With AM05, we obtain for tetragonal SrRuO₃ [I4/mcm] (+1% uniaxial deformation along [001]) a DOS near EF (about ±0.2 eV) of 0.554 states/eV per atom, an electron spin polarization in an energy window around EF of -12.59 % and a largest single-site spin moment (m_max) of 1.105 Bohr magnetons. In experiments on unstrained SrRuO3 (perovskite, Pnma), the ordered moment is 1.4 μB (for Ru, neutron diffraction).